Computed values

OSG (SiCOH) with a Si-CH₂-Si to Si-O-Si ratio of 1:3 (Si₃₂C₁₆O₄₈H₃₂ cell), reaction Si-C + CH3OH → Si-OCH3 + H-C of one molecule with one Si-C bond, at one 1.86 Å bond picked for a low transition state, with the attacked Si bonded to 3 O and 1 C, and the leaving C to 2 H and 2 Si at angles of 108°, 111° and 114° to the bond, with the molecule beside it, before it reacts
functional: r²SCAN+rVV10
remark: the glass is a bond-switching model
Bader charge on Si at the site of attack: 3.15 e
Bader charge q(C) of the leaving atom: -1.51 e
partial charge (Bader) on the molecule's O: -1.21 e
partial charge (Bader) on the transferred H: 0.64 e

glassy SiO_x at x = 1.5 (Si₄₄O₆₆ structural model), reaction Si-Si + HCl → Si-Cl + H-Si of one molecule with one Si-Si bond, at one 2.42 Å bond picked for a low product, with the attacked Si bonded to 2 O and 2 Si, and the leaving Si to 2 O and 2 Si at angles of 102°, 111° and 117° to the bond, in the product
functional: r²SCAN+rVV10
remark: the glass is a bond-switching model
Bader charge on Si at the site of attack: 2.10 e
Bader charge q(Si) of the leaving atom: 2.28 e
partial charge (Bader) on the molecule's Cl: -0.75 e
partial charge (Bader) on the transferred H: -0.66 e

amorphous hydrogenated silicon carbide (a-SiC:H) containing 42 at.% hydrogen (Si₄₀C₄₄H₆₀ model), reaction Si-CH3 + CH3OH → Si-OCH3 + CH4 of one molecule with one Si-CH3 bond, at one 1.87 Å bond picked for a low transition state, with the attacked Si bonded to 1 H and 3 C, and the leaving C to 3 H and 1 Si at angles of 107°, 112° and 114° to the bond, with the molecule beside it, before it reacts
functional: r²SCAN+rVV10
remark: the glass is a bond-switching model
Bader charge on Si at the site of attack: 2.70 e
Bader charge q(C) of the leaving atom: -0.75 e
partial charge (Bader) on the molecule's O: -1.18 e
partial charge (Bader) on the transferred H: 0.60 e

borosilicate glass with a 4:15 molar ratio of boron to silicon (model composition Si₃₀B₈O₇₂), reaction Si-O + NH3 → Si-NH2 + H-O of one molecule with one Si-O bond, at one 1.62 Å bond picked for a low transition state, with the attacked Si bonded to 4 O, and the leaving O to 1 B and 1 Si at an angle of 126° to the bond, with the molecule beside it, before it reacts
functional: r²SCAN+rVV10
remark: the glass is a bond-switching model
Bader charge on Si at the site of attack: 3.27 e
Bader charge q(O) of the leaving atom: -1.62 e
partial charge (Bader) on the molecule's N: -1.18 e
partial charge (Bader) on the transferred H: 0.39 e

silicon-rich hydrogenated amorphous silicon nitride (SiN:H) with 13% H (modelled as Si52N56H16), reaction Si-Si + HCl → Si-Cl + H-Si of one molecule with one Si-Si bond, at one 2.28 Å bond picked as typical, with the attacked Si bonded to 2 N and 2 Si, and the leaving Si to 2 N and 2 Si at angles of 86°, 102° and 119° to the bond, at the transition state
functional: r²SCAN+rVV10
remark: the glass is a bond-switching model; other bonds change too; the highest of 2 saddles; the attacked bond doesn't fully break
Bader charge on Si at the site of attack: 1.91 e
Bader charge q(Si) of the leaving atom: 1.47 e
partial charge (Bader) on the molecule's Cl: -0.53 e
partial charge (Bader) on the transferred H: -0.43 e

amorphous Si₄₆N₃₂C₂₆H₂₈ (SiCN:H, [H] = 21 at.%), reaction Si-H + HCl → Si-Cl + H2 of one molecule with one Si-H bond, at one 1.49 Å bond picked for a low transition state and for a low product, with the attacked Si bonded to 1 H, 2 N and 1 C, and the leaving H to 1 Si, with the molecule beside it, before it reacts
functional: r²SCAN+rVV10
remark: the glass is a bond-switching model
Bader charge on Si at the site of attack: 2.87 e
Bader charge q(H) of the leaving atom: -0.66 e
partial charge (Bader) on the molecule's Cl: -0.41 e
partial charge (Bader) on the transferred H: 0.34 e

amorphous SiO₂ with one OH group per six Si atoms (Si₃₆O₇₅H₆ model), reaction Si-O + HBr → Si-Br + H-O of one molecule with one Si-O bond, at one 1.61 Å bond picked as typical, with the attacked Si bonded to 4 O, and the leaving O to 2 Si at an angle of 156° to the bond, at the transition state
functional: r²SCAN+rVV10
remark: the glass is a bond-switching model
Bader charge on Si at the site of attack: 3.17 e
Bader charge q(O) of the leaving atom: -1.54 e
partial charge (Bader) on the molecule's Br: -0.62 e
partial charge (Bader) on the transferred H: 0.63 e

amorphous SiOₓ with x = 1.75 (modelled as Si40O70), reaction Si-Si + HCl → Si-Cl + H-Si of one molecule with one Si-Si bond, at one 2.35 Å bond picked for a low transition state, with the attacked Si bonded to 3 O and 1 Si, and the leaving Si to 3 O and 1 Si at angles of 102°, 103° and 132° to the bond, at the transition state
functional: r²SCAN+rVV10
remark: the glass is a bond-switching model; the highest of 2 saddles
Bader charge on Si at the site of attack: 2.98 e
Bader charge q(Si) of the leaving atom: 3.10 e
partial charge (Bader) on the molecule's Cl: -0.60 e
partial charge (Bader) on the transferred H: -0.65 e